Simulation summary

LaY2Mg3Rh2Pt [Amm2] by DFT (r2SCAN) => ε2^inter(0.5 eV) 77, ε2^inter(0.75 eV) 52, ε2^inter(1 eV) 41, ε2^inter(1.25 eV) 36, ε2^inter(1.5 eV) 24, ε2^inter(2 eV) 19
orthorhombic Mg3Hf2Zr2 [Cmmm] by DFT (r2SCAN) => ε2^inter(0.5 eV) 47, ε2^inter(0.75 eV) 52, ε2^inter(1 eV) 43, ε2^inter(1.25 eV) 44, ε2^inter(1.5 eV) 45, ε2^inter(2 eV) 30